DFT results

| compound | space group | system | method | theoretical VBM–CBM gap [eV] | experiment |
|---|---|---|---|---|---|
| Zn2SnSiSb2P2 | P1 | - | HSE06 hybrid DFT | 1.23 | - |
| sphalerite ZnSe | - | +1% uniaxial strain along [110], other dimensions held | WC+SOC | 0.95 | unstrained ZnSe (cubic, F-43m): band gap = 2.67 eV (300 K) |
| FeSi | Pm-3m | +3% biaxial strain in the (001) plane | MVS | 0.00 | unstrained FeSi (B20, P213): band gap = 0.05 eV (at low temperature, approximate) |
| LiAgZnIn | F-43m | on the lattice of PdAgZnIn | rMGGAC | 0.00 | - |
| MgCu2GeTe4 | I-42m | - | HSE06 hybrid DFT | 0.99 | - |
| ordered Mg0.5Zn0.5O | R3m | - | r2SCAN meta-GGA | 2.21 | Mg0.5Zn0.5O (alloy): band gap = 4.5 eV (film, metastable solid solution) |
| Al3NAs2 | I-4m2 | - | revM11 | 5.68 | - |
| SrCaCdAsSb | Cmc21 | -2% uniaxial strain along [100] | GGA-PBEsol | 0.49 | - |
| trigonal silver fulminate (AgNCO) | - | at 12 GPa | PBE0 | 4.99 | - |
| BaY2O4 | Cmcm | - | GW (G0W0@r2SCAN) | 4.57 | - |
| KCdPO4 | I-4 | - | GW (G0W0@r2SCAN) | 6.10 | - |
| BaLa2Ag | P4mm | - | optPBE-vdW | 0.00 | - |